Task: estimate the HSE06 on r²SCAN geometries result for a Zn atom (bonded to 4 O; 3.11 Å from the defect) at an O vacancy holding one H (charge +1; as H on metal; the missing O was bonded to 4 Zn; nearest metals Zn at 1.9 Å, Zn at 2.0 Å, Zn at 2.1 Å, Zn at 3.1 Å and Zn at 3.1 Å) in amorphous In-Zn oxide (In:Zn = 1:5) (remark: such values missed their lab check; a learned potential made the glass).
Answer: ⁶⁷Zn quadrupole coupling constant (C_Q) -8.5 MHz

Q: What does HSE06 on r²SCAN geometries give for a Zn atom (bonded to 4 O; 3.77 Å from the defect) at an O vacancy (charge +2; the missing O was bonded to 3 Zn; nearest metals Zn at 2.1 Å, Zn at 2.2 Å, Zn at 2.8 Å, Zn at 2.8 Å and Zn at 3.2 Å) in a-In-Zn-O (cation ratio In:Zn = 1:2) (remark: such values missed their lab check; a learned potential made the glass; the sign means little, as η is near 1)?
A: The ⁶⁷Zn quadrupole coupling constant (C_Q) is -14.1 MHz.

Q: What does LAK on r²SCAN geometries give for a Zn atom (bonded to 4 O; 2.42 Å from the defect) at interstitial H (charge +1; as a hydroxyl; nearest metals Zn at 2.3 Å, Zn at 2.4 Å, Ga at 2.5 Å, Zn at 2.5 Å and Zn at 2.5 Å) in a-Ga-Zn-O (cation ratio Ga:Zn = 1:2) (remark: such values missed their lab check; a learned potential made the glass)?
A: The ⁶⁷Zn quadrupole coupling constant (C_Q) is -14.5 MHz.

Task: estimate the LAK on r²SCAN geometries result for a Zn atom (bonded to 4 O; 2.72 Å from the defect) at an O vacancy (charge 0; the missing O was bonded to 1 Ga and 3 Zn; nearest metals Ga at 1.5 Å, Zn at 1.6 Å, Zn at 2.7 Å, Zn at 2.8 Å and Zn at 3.1 Å) in a-Ga-Zn-O (cation ratio Ga:Zn = 1:5) (remark: such values missed their lab check; a learned potential made the glass).
Answer: ⁶⁷Zn quadrupole coupling constant (C_Q) 37.3 MHz